Q: What does HSE give for a neutral Li interstitial in Li5TiP3 (P-1) (36-atom cell)?
A: The calculated width of the largest electronic gap close to EF is 1.164 eV and the calculated ε(lowest unoccupied) − ε(highest occupied) is 0.000 eV.

Q: What does GGA-PBE give for substitutional calcium on the yttrium site (site 1 of 3) in trigonal La1 O6 Y3 (#156) (1 out of 12)?
A: The calculated width of the largest electronic gap close to EF is 4.103 eV and the calculated ε(lowest unoccupied) − ε(highest occupied) is 0.000 eV.